Computed values

PW91 predicts that TaInS2 (space group P-6m2, #187) has a volume of 21.5 Å³ per atom. PBEsol predicts that AlB2-type HfB2 (space group P6/mmm, #191) (at 8 GPa) has a lattice constant a of 3.101 Å, a lattice constant c of 3.415 Å, a density of 11.69 g/cm³, a mean distance to the nearest neighbour of 2.018 Å, a shortest distance from Hf to its first shell of neighbours of 2.474 Å and a longest distance from Hf to its first shell of neighbours of 2.474 Å. When HfB2 (AlB2 type, P6/mmm) at ambient pressure is measured, a = 3.142, c = 3.477 Å. When HfB2 (P6/mmm) at ambient pressure is measured, the density is 11.1 g/cm³. LDA gives Sc2InN3 (space group C2/m, #12) a calculated band gap of 0.90 eV. PBEsol gives Ti3PtSi4 (space group Pm, #6) ((001) in-plane biaxial strain of +1%) a volume of 14.6 Å³ per atom. r2SCAN gives TaSi (space group P63/mmc, #194) a density of states within about 0.2 eV of the Fermi level of 0.779 states/eV per atom. MACE-MPA-0 (machine-learned potential) predicts that YGaN2 (space group P3m1, #156) has a volume of 15.3 Å³ per atom. MACE-MPA-0 (machine-learned potential) gives Na2ScTa2O8 (space group P4/mmm) a formation energy of -2.38 eV per atom. optB88-vdW gives HgCl (space group I4/mmm, #139) a formation energy of -0.70 eV per atom. Experimentally, HgCl (I4/mmm) has a formation enthalpy of -63.32 kcal/mol for Hg2Cl2, or -0.6865 eV/atom (298.15 K). PBEsol predicts that ordered Hf0.5Ti0.5N (space group P4/mmm, #123) (cell parameters taken from HfZrN2) has a lowest optical phonon at the zone centre (negative if imaginary) of 177.1 cm⁻¹. PBEsol gives Y2PtSnO6 (space group R-3, #148) a volume of 13.6 Å³ per atom. CHGNet 0.3.0 (machine-learned potential) predicts that Hf5NbC3N3 (space group P3m1, #156) ((0001) in-plane biaxial strain of -0.5%) has an energy relative to the unstrained cell of 0.618 meV/atom and a mean in-plane stress, positive in tension of -1.652 GPa. PBE0@PBE gives Sr4SiIBr3 (space group P-43m, #215) a calculated smallest direct gap of 1.330 eV. PBE predicts that tetragonal SnO ((001) in-plane biaxial strain of +1.5%) (remark: doubtful: it includes the strain energy of another functional's geometry) has an energy relative to the unstrained cell of -1.157 meV/atom. LDA predicts that ordered In0.5Ga0.5Se (space group R3m, #160) (remark: doubtful: the gap is so narrow that the bands may be inverted) has a hole mass (harmonic mean over directions) of 0.087 m_e. PBEsol predicts that AuCuSn2 (space group P-3m1) has a density of states within about 0.2 eV of the Fermi level of 0.321 states/eV per atom and a mean Fermi velocity of 11.34 10⁵ m/s. GLLB-SC predicts that GeBi3SbTe7 (space group P3m1, #156) ((0001) in-plane biaxial strain of -2.25%) (remark: doubtful) has a mean electron effective mass of 0.14 electron masses.